DFT results

- α-cristobalite SiO₂(101) with 4.9 Q3 silanols (single Si-OH) per nm², reaction O-H* + Cu(acac)2 → O-Cu(acac)* + Hacac (first ligand exchange), surface supercell of 1.63 nm²: RPBE//r2SCAN+rVV10 (remark: not checked against measurements) adsorption energy before reaction (negative if bound) 0.15 eV, energy of the separated products relative to the separated reactants 0.60 eV, E(separated products, best site found) − E(separated reactants) 0.57 eV, reaction energy to the adsorbed product state, referenced to the separated reactants, before desorption 0.69 eV, desorption energy of the gaseous product -0.10 eV